{"compound": "a single Re adatom on bare NiSi(010), in the setting Pnma, whose b is the shortest axis", "method": "r2SCAN+rVV10", "remark": "the thin slab distorts; the surface is metastable, as it has a lower form", "d_min(adatom–Si) at the saddle point of the lowest-energy hopping path [Å]": 2.29, "elevation above the unadsorbed surface's outermost atom at the activated state of the easiest hop [Å]": 1.38, "q_Bader at the saddle point of the easiest hop [e]": -0.66, "magnitude of the adatom's Hirshfeld spin moment at the transition state of the lowest-barrier hop [Bohr magnetons]": 2.78}